Calculations on a neutral C interstitial in TiVW4N6 (space group Pm) (24-atom cell, from the pure elements) with rev-vdW-DF2 (remark: doubtful: it includes the strain energy of another functional's geometry) yield an E_f of 5.37 eV.
Calculations on Au3Lu3Sb4 (space group I-43d, No. 220) with hybrid DFT (HSE06) yield a lattice constant a of 9.795 Å. Experimentally, it has a = 9.723 Å (Au3Y3Sb4 type).
With PET-OMAD-S (machine-learned potential), we obtain for Ba3Al2Sn2 (space group Immm) an enthalpy of formation of -0.52 eV atom⁻¹.
With DFT (PBEsol), we obtain for a bismuth atom occupying an iron lattice site (site 2 of 4) in Fe13Ge3 (space group Pm-3m, No. 221) (1-in-26 replacement) a density of electronic states g(E) within roughly 0.4 eV on either side of the Fermi level of 0.866 states/eV per atom, a DOS spin polarization near E_F of -3.79 %, a net spin magnetic moment per cell of 45.84 μB and a maximum site-projected spin moment of 2.556 μB.
Calculations on an isolated sheet of USbAsO6 (space group Cm, No. 8) (1 layer thick) with rVV10 (remark: doubtful) yield an ionization energy of 6.44 eV.
With DFT (PBEsol), we obtain for a molybdenum atom occupying a chromium lattice site in Pt9CrTi2 (space group P4/mmm, No. 123) (1-in-4 replacement) a density of electronic states g(E) within roughly 0.4 eV on either side of the Fermi level of 0.707 states/eV per atom, a DOS spin polarization near E_F of 37.33 % and a maximum site-projected spin moment of 3.277 μB.
Calculations on InWO4 (space group P21/c, No. 14) with DFT (r2SCAN) yield a minimum interatomic distance of 1.921 Å.
Calculations on Sb substituting for S (site 1 of 2) in a sheet of ZrS2Br2 (8.33% Sb) with hybrid DFT (HSE06) yield a calculated widest band gap in the vicinity of the Fermi level of 1.220 eV, a calculated gap between the highest occupied and lowest unoccupied levels of 1.220 eV, a net spin magnetic moment per cell of 1 μB and a maximum site-projected spin moment of 0.181 μB.
With PET-OMat-S (machine-learned potential), we obtain for InAgY4 (space group P4/mmm, No. 123) a G_VRH of 25.27 GPa, an E_Hill of 64.60 GPa, a C11 of 72.08 GPa, a C12 of 30.28 GPa, a C13 of 41.56 GPa and a C33 of 66.21 GPa.
Calculations on Ag2CaS2 (space group P-3m1, No. 164) with r²SCAN+D3(BJ) yield a calculated widest band gap in the vicinity of the Fermi level of 1.307 eV and a calculated gap between the highest occupied and lowest unoccupied levels of 1.307 eV.
Calculations on Ni2Co7 (space group P-31m, No. 162) with EAM (force field) yield a G_VRH of 72.42 GPa, an E_Hill of 194.7 GPa, a C11 of 309.4 GPa, a C12 of 160.6 GPa, a C13 of 139.8 GPa and a C33 of 380.1 GPa.
With mBEEF, we obtain for Ag2SrGeS4 (space group I222, No. 23) a hole effective mass (harmonic mean over directions) of 0.470 m0.
Calculations on Pd substituting for Cu (site 4 of 6) in Cu15In4 (space group P4/mmm) (6.67% Pd) with AM05 yield a density of electronic states g(E) within roughly 0.4 eV on either side of the Fermi level of 0.301 states/eV per atom.
Calculations on BiSbSeTe2 (space group Cm) with rVV10 yield a G_VRH of 19.95 GPa, an E_Hill of 50.22 GPa and a VRH Poisson's ratio of 0.259.
Calculations on Cd substituting for Ag in AuAgF6 (space group P312) (1 in 6) with vdW-DF2 (remark: doubtful: it includes the strain energy of another functional's geometry) yield a ΔE_sub of -2.47 eV.
With HSEsol, we obtain for a selenium atom occupying an iodine lattice site (next to 2 Ca and 1 Sr) in a sheet of CaSr2I6 (1-in-18 replacement) an electron affinity (EA) of 5.08 eV.